DFT results

When a neutral P interstitial in Al2Ga2PSb3 (space group Amm2) (32-atom cell) is calculated with DFT-LDA (remark: doubtful: the moment doesn't fit the electron count, so bands are partly filled on this k-mesh), the net spin moment of the cell is 0.852 μB and the largest spin moment on one atom is 0.343 μB.

We ran GGA-PBE on a neutral N vacancy (site 4 of 4) in GeSi2N4 (space group P21/m) (28-atom cell) (remark: doubtful) and found that its net spin moment of the cell is 0.499 μB and its largest spin moment on one atom is 0.086 μB.

We ran PBE+D3(BJ) on a Cd-for-In substitution (site 1 of 6) in As3In6PSb2 (space group P3m1) (1 of 18 replaced) (remark: doubtful) and found that its net spin moment of the cell is 0.000 μB and its largest spin moment on one atom is 0.000 μB.

When a Pb-for-Ga substitution in ordered Ga0.25Al0.75N (space group P-42m) (-3% biaxial strain in the (001) plane, 1/4 doping) is calculated with GGA-PBEsol, the net spin moment of the cell is 0.969 μB and the largest spin moment on one atom is 0.147 μB.